First-principles data

Task: estimate the HSE06, on r²SCAN's cells result for tetragonal silver perrhenate in I4₁/a, #88.
Answer: dE_g/d(ln V) (HSE06) 5.83 eV and rate of change of the HSE06 band gap with pressure -120.7 meV per GPa

Q: What does DFT (r2SCAN) give for monoclinic MnFeSc₂O₆ in Pc, #7?
A: The V/N is 11 Å3/atom.

Q: What does r²SCAN+rVV10 give for tetragonal NaFeN in P4/nmm, #129?
A: The maximum local moment m_max is 2.25 μB, the saturation magnetic polarisation J_s is 0.00 T, the absolute DOS spin polarization at E_F is 0.0 % and the E(lowest non-FM order) − E(FM) is -206 meV per magnetic atom.

Q: What does DFT (r2SCAN) give for orthorhombic Ca₃SnS₄ in Pmn2₁, #31?
A: The formation energy per atom is -1.9 eV/atom.

Q: What does DFT (r2SCAN) give for tetragonal CrRuO₄ in I4₁md, #109?
A: The V/N is 10 Å3/atom.

Q: What does DFT (r2SCAN) give for mixed-valence perovskite CsAuCl₃?
A: The computed E_g^dir is 0.82 eV.

Task: estimate the DFT (r2SCAN) result for trigonal LiCoPdF₆ in P3̄1c, #163.
Answer: E(lowest non-FM order) − E(FM) -135 meV per magnetic atom

In the lab, CuGaSe2 (I-42d) shows a band gap of 1.67 eV (chalcopyrite, direct) and a density of 5.56 g/cm³ (chalcopyrite).
Task: estimate the hybrid DFT (HSE06) result for chalcopyrite copper gallium diselenide.
Answer: computed E_g^dir 1.36 eV, ρ_calc 5.46 g/cm3 and energy above the convex hull of competing phases -92 meV atom⁻¹

Q: What does r²SCAN+rVV10 give for OsTcCl6 in P-31m?
A: The ρ_calc is 4.48 g/cm3, the energy above the convex hull of competing phases is 94 meV atom⁻¹ and the atomisation energy per atom is 3.66 eV/atom.

Task: estimate the PBE+U linear response result for tetragonal K₂CoPdF₆ in P4/m, #83 (transition: Néel).
Answer: Weiss constant θ from linear-response J_ij -385 K, linear-response magnon bandwidth W 194 meV and magnon velocity from linear response 32.5 km/s

Task: estimate the PET-OMat, anharmonic (SCPH), on a structure that the potential relaxed and DFT didn't result for monoclinic EuYTiO₅ in P2₁/m, #11 (temperature: 300).
Answer: MLIP-based SCPH lowest static phonon frequency of the superlattice at 300 K 41 cm^-1, static frequency of the softest cell-doubling mode at 300 K (SCPH, machine-learned potential) 41 cm^-1, anharmonicity measure σ including zero-point motion at 300 K from SCPH with a machine-learned potential 0.23, F_vib(300 K, SCPH, MLIP) 29.8 meV atom⁻¹ and dynamical stabilization temperature (SCPH, machine-learned potential) 0.0 K

Q: What does r²SCAN+U give for orthorhombic MnPa₂O₆ in Immm, #71?
A: The V/N is 13 Å3/atom.